## cubic Y$_{2}$O$_{3}$, substitutional Mn on the Y site, in its lowest form at each charge
HSE results
remark: not checked against measurements
(+/0) level relative to the valence band maximum: 1.96 eV
linear pressure coefficient of ε(+1/0) − E$_{VBM}$: 44 meV/GPa
pressure coefficient of the depth of the (+1/0) charge transition level below the conduction band edge: -15 meV/GPa

## isolated potassium adatom on an unsupported phosphorene monolayer
r2SCAN+rVV10 + spin-orbit coupling results
remark: depends on the cell's size; a carrier spreads over the cell; such values missed their lab check
(+/0) level relative to the valence band maximum: 0.59 eV
(+/0) level's depth below the conduction band minimum: 0.45 eV
vacuum-aligned ε(+1/0): -4.61 eV

## zincblende GeSi, substitutional Ta on the Ge site
DD-RSH-CAM results
remark: spin-orbit coupling matters here, and is left out; less sure for a partly filled d or f shell; a charge may not be stable
(+/0) level relative to the valence band maximum: 0.11 eV
(+/0) level's depth below the conduction band minimum: 0.89 eV

## Sb on Sn's site in free-standing monolayer SnO
dielectric-dependent range-separated hybrid r2SCAN results
remark: such values missed their lab check
(-/2-) level relative to the valence band maximum: 4.23 eV
(-/2-) level's depth below the conduction band minimum: 1.39 eV
vacuum-aligned ε(-1/-2): -2.82 eV
(+/-) level relative to the valence band maximum: 3.38 eV
(+/-) level's depth below the conduction band minimum: 2.24 eV
vacuum-aligned ε(+1/-1): -3.68 eV

## S-on-Mo substitutional defect in unsupported monolayer 2H-MoS$_{2}$ subjected to 2% equibiaxial compression
HSE results
remark: such values missed their lab check
(+/0) level relative to the valence band maximum: 0.28 eV
(+/0) level's depth below the conduction band minimum: 2.22 eV
vacuum-aligned ε(+1/0): -6.00 eV
(0/-) level relative to the valence band maximum: 1.49 eV
(0/-) level's depth below the conduction band minimum: 1.01 eV
vacuum-aligned ε(0/-1): -4.79 eV

## single N-for-O substitution in amorphous-phase InGaZnO$_{4}$, mean over sites
r²SCAN results
remark: a learned potential made the glass; not checked against measurements, and a related check on crystals missed
(+/-) level relative to the valence band maximum: 0.63 eV

## anatase (TiO$_{2}$), interstitial Mn atom
DD-RSH-CAM results
remark: a lower state may be missing; less sure for a partly filled d or f shell; an unsure finite-size correction; the carriers may be the host's own; a charge may not be stable; this method missed its lab check
(7+/4+) level relative to the valence band maximum: 1.22 eV
(7+/4+) level's depth below the conduction band minimum: 3.44 eV

## 4H-SiC (space group P63mc), B on C's site next to B on Si's site, in its lowest form at each charge
r²SCAN results
remark: the pair may not be bound; not checked against measurements
(-/2-) level relative to the valence band maximum: 1.45 eV
linear pressure coefficient of ε(-1/-2) − E$_{VBM}$: 2 meV/GPa
pressure coefficient of the depth of the (-1/-2) charge transition level below the conduction band edge: 0 meV/GPa

## corundum-type Ga$_{2}$O$_{3}$, substitutional N on the O site
HSE results
remark: the host's gap may be too narrow; not checked against measurements
(0/-) level relative to the valence band maximum: 2.20 eV
(0/-) level's depth below the conduction band minimum: 2.44 eV
measured: Ga2O3 (β, C2/m): defect level above the valence band = 0.165 eV (film, for N, acceptor)

## 2H-WSe$_{2}$, substitutional Sb on the Se site
HSE results
remark: may be too deep; not checked against measurements
(0/-) level relative to the valence band maximum: 0.14 eV
(0/-) level's depth below the conduction band minimum: 1.38 eV

## hexagonal La$_{2}$O$_{3}$ (space group P$\bar{3}$m1), substitutional Sb on the La site, in its lowest form at each charge
DD-r2SCAN results
remark: not checked against measurements
(2+/0) level relative to the valence band maximum: 2.94 eV
linear pressure coefficient of ε(+2/0) − E$_{VBM}$: -4 meV/GPa
pressure coefficient of the depth of the (+2/0) charge transition level below the conduction band edge: 7 meV/GPa

## C (space group Fd-3m), Ga on C's site, in its lowest form at each charge
r²SCAN results
remark: one charge would lose its carrier to a band
(+/0) level relative to the valence band maximum: -0.20 eV
linear pressure coefficient of ε(+1/0) − E$_{VBM}$: 0 meV/GPa
pressure coefficient of the depth of the (+1/0) charge transition level below the conduction band edge: 5 meV/GPa

## zircon-type HfSiO$_{4}$, substitutional As on the O site
G0W0 from r2SCAN + r2SCAN relaxation energies results
remark: an unsure finite-size correction; a charge may not be stable; the host's gap may be too narrow; not converged with the cell's size; not checked against measurements
(3+/2+) level relative to the valence band maximum: 3.22 eV

## As$_{2}$Se$_{3}$ (space group C2/m), substitutional Ru on the As site, on the 4i site with 6 Se neighbours at a mean 2.68 Å
HSE results
remark: may be too deep; less sure for a partly filled d or f shell; this method missed its lab check
(0/-) level relative to the valence band maximum: 0.63 eV
(0/-) level's depth below the conduction band minimum: 0.39 eV

## ferroelectric LiTaO3 (space group R3c), interstitial W
r2SCAN with HSE06 band edges results
remark: a lower state may be missing; spin-orbit coupling matters here, and is left out; less sure for a partly filled d or f shell; an unsure finite-size correction; the host's gap is unsure; the guest may have taken a host atom's site
(6+/5+) level relative to the valence band maximum: 3.07 eV
(6+/5+) level's depth below the conduction band minimum: 2.37 eV
(5+/4+) level relative to the valence band maximum: 3.40 eV
(5+/4+) level's depth below the conduction band minimum: 2.04 eV
(4+/3+) level relative to the valence band maximum: 3.69 eV
(4+/3+) level's depth below the conduction band minimum: 1.75 eV

## beta-Si$_{3}$N$_{4}$, substitutional Re on the Si site, net spin 1 μB at charge -4 and 2 μB at charge -5, in a metastable form at charge -5
DD-r2SCAN results
remark: one charge is never the lowest (negative U); an unsure charge correction
(4-/5-) level relative to the valence band maximum: 6.32 eV
(4-/5-) level's depth below the conduction band minimum: 0.63 eV